Simulation summary

## Ag2BrI (P63mc), sheet, 1 layer
r²SCAN+D3(BJ) results
remark: doubtful
electron affinity: 4.23 eV